Computed values

compound & functional & most stable charge with Fermi level in mid gap [e] \\
\hline
S_Se + V_Se pair on opposite faces of a free-standing 2H-WSe$_2$ monolayer & rev-vdW-DF2 & 0.00 \\